Formula  System  Functional  Remark  Change in adsorption energy from the clean surface (positive if weaker) [eV]
CH<sub>2</sub>CH<sub>2</sub>OH on Mo(110) in the presence of preadsorbed EtCp (2.3 ligands/nm²)  supercell area of 1.75 nm²  optB88-vdW//rev-vdW-DF2  the same calculation in rev-vdW-DF2 missed its lab check on clean surfaces; the clean surface was searched harder than the layer; the clean surface's cell may differ in width  0.84
Ru(Me-amd)2(CO)2 adsorbed on Ru(10-15) precovered with 1.8 Me-amd per nm²  1.69 nm² cell, Me-amd: N,N'-dimethylacetamidinate  RPBE//rev-vdW-DF2  the same calculation in rev-vdW-DF2 missed its lab check on clean surfaces; an adsorbed state may be short-lived; it binds differently on the clean surface  2.87